DFT results

Q: What does DFT (r2SCAN) give for the (110) Cr$_{3}$Al surface in Pm$\bar{3}$n (a half layer of Al termination above 2 Cr)?
A: The mean in-plane tensile surface stress is 0.9 N/m.

Task: estimate the r2SCAN with HSE06 band edges result for the Pm$_{\mathrm{Sr}}$ defect in Sr$_{2}$(NO$_{3}$)(OH)$_{3}$ in P$\bar{6}$2m (reservoirs: phases into which the host would decompose) (remark: further charges may be stable).
Answer: formation energy with the Fermi level at midgap 0.41 eV